DFT results

Formula; Space group; System; Functional; Remark; ¹⁷O principal hyperfine coupling constant (smallest in magnitude) [MHz]; ¹⁷O principal hyperfine coupling constant (middle by magnitude) [MHz]; ¹⁷O principal hyperfine coupling constant (largest in magnitude) [MHz]; Core contribution to the ¹⁷O Fermi contact term [MHz]
monoclinic HfO₂; -; point defect La_Hf, charge +2, spin 3/2, about C1 symmetry, nucleus: O with 3 Hf at 2.13 to 2.17 Å, 1 La at 2.37 Å and 1 O at 2.37 Å, 2.37 Å from the atom with the most spin; HSE06; a lower, rearranged state exists; 1.06; 1.28; -8.64; 2.70
quartz (SiO₂); P3₂21, no. 154; B_Si–N_O center, charge 0, spin 1, about C1 symmetry, nucleus: O with 1 B at 1.42 Å and 1 Si at 1.59 Å, 2.45 Å from the atom with the most spin; HSE06; "the ground state is unsure; HSE06, which gave the structure, may spread the hole too far"; 2.01; 2.50; -6.86; 2.55